Compound	Theory	Remark	0 K thermochemical limit for the reaction [eV]
the gas-phase dissociative ionization e⁻ + Pd(PF3) → Pd + PF3⁺ + 2 e⁻	B2GP-PLYP-D3(BJ)//ωB97X-D3(BJ)	not checked against measurements	13.36
gas-phase ion-pair formation e⁻ + ZnMe(NHMe) → ZnMe⁻ + NHMe⁺ (rearranged) + e⁻	ωB97M-V//ωB97X-D3(BJ)	not checked against measurements	8.38